{"compound": "reaction HI* + O* → OH* + I* on Mo(111)", "method": "harmonic transition-state theory on RPBE//rev-vdW-DF2", "log10 of the forward rate constant in s⁻¹ at 200 °C, per site at unit coverages": 12.5, "log10 of the forward rate constant in s⁻¹ at 300 °C, per site at unit coverages": 12.6, "log10 of the forward rate constant in s⁻¹ at 400 °C, per site at unit coverages": 12.6, "log10(k_rev/s⁻¹) at 300 °C, per site at unit coverages": -4.4}
{"compound": "Si0.5Ge0.5(100)-(2×1), with one H on each dimer atom", "system": "etch step (*Si)SiF3 + HF(g) + H2O(g) → *SiH + H2O(g) + SiF4(g) (HF breaking the last Si-Si back bond, with H2O as the proton's relay; once the site has reacted with 2 HF), at a site where one Si atom starts bonded to F at 1.58, F at 1.59, F at 1.59, Si at 2.33 Å, 1.22 nm² cell", "method": "RPBE//r2SCAN+rVV10", "remark": "r2SCAN+rVV10 missed its lab check on barriers; one random arrangement of the alloy", "intrinsic barrier from the adsorbed state [eV]": 1.56, "ΔE_TS (relative to the separated reactants) [eV]": 1.27, "reverse barrier from the adsorbed products [eV]": 2.88}
{"compound": "reaction chain-C6* → CCCCC* + C* on Co/Si-terminated CoSi(100)", "system": "chain-C6: a chain of bare carbon atoms", "method": "rev-vdW-DF2", "remark": "not checked against measurements; the surface itself rearranges", "energy of reaction with all species adsorbed separately [eV]": 0.93}
{"compound": "vacancy-compensated Al-doped Pca2₁ HfO2 (Al on 6.25% of cation sites, vacancies on 1.56% of O sites) with the dopants filling adjacent cation planes normal to b in turn", "system": "stress-free, Hf30Al2O63 cell, uniform polarization reversal with the polar and spacer layers swapping roles", "method": "r2SCAN+rVV10", "remark": "this method missed its lab check; another path to the same state is lower; real films switch at far lower fields", "intrinsic coercive field from the maximum slope of the switching path, forward [MV/cm]": 13.7, "intrinsic switching field from the maximum slope of the energy path, backward [MV/cm]": 11.8}
{"compound": "amorphous Al2O3 at zero adsorbate coverage", "system": "top Al atom (originally bonded to 3 O) carrying 2 OCH3 (the surface has 2 H on its O atoms), 1.11 nm² cell", "method": "r2SCAN+rVV10", "remark": "one patch of a glass that a learned potential made", "Bader charge of the Al atom [e]": 2.60, "total Bader charge of the ligands [e]": -1.74, "outward movement of the Al atom [Å]": -1.07, "shortest aluminum–surface bond length [Å]": 1.82, "CN of Al to the surface (remaining bonds, excluding ligands)": 4}
{"compound": "amorphous HfO2 with 6.7 OH per nm²", "system": "C atom (bonded to H, O and C, and to O of the surface) of intact adsorbed butanal, coverage 0.84 per nm²", "method": "r2SCAN on r2SCAN+rVV10 geometries", "remark": "one small patch, and a learned potential made the glass; a bond of the surface opens", "ground-state QTAIM charge of C [e]": 1.02, "final-state Bader charge of C, including the core-hole charge [e]": -0.09, "number of electrons gained by the adsorbate on core-hole formation from Bader analysis, which overestimates the charge transfer": 0.62}
{"compound": "Cu2O(100) with 5.6 bridging OH per nm² (a model of copper's native oxide)", "system": "reaction [C2H5O]* + Ru(tmm)(CO)3 → [C2H5O]Ru(tmm)(CO)2* + CO (Ru(tmm)(CO)3 = tricarbonyl(trimethylenemethane)ruthenium) at a full inhibitor layer of ethanol (bound by EtOH + OH* → C2H5O* + H2O; 5.6 per nm²), less one molecule per cell,, 1.43 nm² cell", "method": "HSE06-D3(BJ)//r2SCAN+rVV10", "remark": "not checked against measurements; a surface atom is drawn up, over an unknown barrier", "reaction energy with the products still adsorbed, referenced to the separated reactants [eV]": 2.06, "net reaction energy with reactants and products at infinite separation [eV]": 3.02}
{"compound": "InP", "space_group": "F-43m", "system": "slip by 1/2[1-10] on (111), in the shuffle set, with 10×10²⁰ free holes per cm³", "method": "LDA on r2SCAN geometries", "remark": "not checked against measurements", "γ_us (normal relaxation only) [mJ/m²]": 899}
{"compound": "indium gallium zinc oxide InGaZnO4", "space_group": "P2/m", "system": "Sn–vacancy complex (SnIn–VGa), Ga and Zn ordered in rows, charge -1, spin 1/2, on the In site with 6 O at a mean 2.19 Å, about C1 symmetry, nucleus: O with 2 Ga at 1.91 Å and 1 Zn at 1.99 Å, 2.59 Å from the atom with the most spin", "method": "HSE06 hybrid DFT", "¹⁷O HFC principal value A_ii (lowest in magnitude) [MHz]": 0.08, "¹⁷O A-tensor eigenvalue of intermediate magnitude [MHz]": -0.24, "¹⁷O principal hyperfine coupling constant (largest in magnitude) [MHz]": -21.7, "core-polarization contribution to the ¹⁷O isotropic hyperfine coupling constant [MHz]": 5.60}
{"compound": "wet-etch step in which NH3 in water breaks the Si-O bond of the SiO2 cluster model Si(OSiH3)(OH)2-OSiH3", "system": "3 further explicit waters, etchant at 1 mol/L, associative path", "method": "ωB97M-V/SMD//B3LYP-D4", "remark": "this method missed its lab check; the change with temperature is unreliable", "activation free energy at 80 °C (largest rise from the reactants or any earlier minimum) [kJ mol⁻¹]": 136.5, "log₁₀(k_TST/s⁻¹) per bond (80 °C, [etchant] = 1 M)": -7.3}
{"compound": "Cu", "space_group": "Fm-3m", "system": "open [11-2] step on the (111) surface, unreconstructed, one layer high, from the vicinal (354) surface with terraces 10.1 Å wide", "method": "LDA on rescaled PBEsol geometries", "remark": "such dipoles came out smaller than the few measured ones", "dipole moment per step-edge period μ_step (positive for a work function decrease) [D]": 0.267}
{"compound": "free-standing (100) film of 4 cation layers cut from body-centred tetragonal (P42/mnm) GaN", "system": "indexed on a 5.5 × 5.5 × 3.2 Å cell, bare", "method": "r2SCAN+rVV10", "remark": "not checked against measurements", "mean metal–ligand bond distance ⟨d⟩ in metal layer 1 numbered from the surface and averaged over the two faces [Å]": 1.895, "mean metal–ligand bond distance ⟨d⟩ in metal layer 2 numbered from the surface and averaged over the two faces [Å]": 1.940}
{"compound": "LaRh3Ga2", "space_group": "P6/mmm", "system": "r2SCAN structure", "method": "PBEsol + Boltzmann transport with a constant mean free path", "remark": "the same calculation in r2SCAN missed its lab check; may not be converged; so anisotropic that a polycrystal's value can lie far from the mean", "ordinary low-field Hall coefficient R_H for B ∥ a at 295 K (negative for electrons) [×10⁻¹⁰ m³/C]": -0.401, "initial slope dρ_H/dB of the ordinary Hall resistivity at 295 K for B ∥ c (negative if electron-like) [×10⁻¹⁰ m³/C]": 10.8, "295 K ordinary Hall coeff. (low field, avg. over directions, − for electrons, + for holes) [×10⁻¹⁰ m³/C]": 3.33}
{"compound": "amorphous indium zinc oxide with an atomic In:Zn ratio of 1:3", "system": "O atom (bonded to 3 In and 1 Zn; 3.58 Å from the defect) at an O vacancy holding two H (charge 0; as two H on metals; the missing O was bonded to 1 In and 3 Zn; nearest metals Zn at 2.1 Å, Zn at 2.1 Å, Zn at 2.3 Å, In at 2.3 Å and Zn at 3.2 Å)", "method": "HSE06 on r2SCAN geometries", "remark": "such values missed their lab check; a learned potential made the glass", "NQCC C_Q for ¹⁷O [MHz]": 3.44}
{"compound": "amorphous SiO2 with 4.1 OH per nm²", "system": "reaction [C2H2N3]* + HfCl4 → Cl* + [C2H2N3]HfCl3 at a full inhibitor layer of 1,2,4-triazole (bound by triazole + OH* → C2H2N3* + H2O; 3.4 per nm²), 1.45 nm² cell, gas at 10 Pa", "method": "transition-state theory on rev-vdW-DF2//r2SCAN+rVV10", "remark": "not checked against measurements; one patch of a glass that a learned potential made; the slab has a lower form; with estimated vibrations", "Arrhenius activation energy for product desorption into the gas phase at 250 °C [eV]": 0.80, "lg(k_des/s⁻¹) for gaseous product desorption, T = 250 °C": 11.5}
{"compound": "gallium phosphide GaP", "space_group": "F-43m", "system": "cleavage along the (110) plane, cut between atomic planes 1.93 Å apart, with Ga and P outermost on both sides", "method": "r2SCAN meta-GGA", "remark": "not checked against measurements", "relaxed cleavage energy (sum over both faces, 1×1 cell) [J/m^2]": 1.829, "ideal work of separation W_sep to create two unrelaxed surfaces [J/m^2]": 2.95, "critical cleavage stress σ_c for rigid separation [GPa]": 19.8, "opening δ at σ_max [Å]": 0.6, "unrelaxed work of separation per bond broken [eV]": 1.94}